{"compound": "Ag5Cu2Al5", "space_group": "P3m1", "method": "DFT (r2SCAN)", "DOS near EF (about ±0.4 eV) [states/eV per atom]": 0.292}
{"compound": "W2MoNbSe8", "space_group": "P3m1", "system": "under 4 GPa pressure", "method": "PBE+rVV10L", "DOS near EF (about ±0.4 eV) [states/eV per atom]": 0.216}
{"compound": "WMoGeSi3", "space_group": "Pm", "system": "(001) in-plane biaxial strain of -1%", "method": "optB88-vdW", "DOS near EF (about ±0.4 eV) [states/eV per atom]": 0.161}
{"compound": "lanthanum disilicide", "space_group": "P4_132", "method": "DFT (PBEsol)", "DOS near EF (about ±0.4 eV) [states/eV per atom]": 0.689}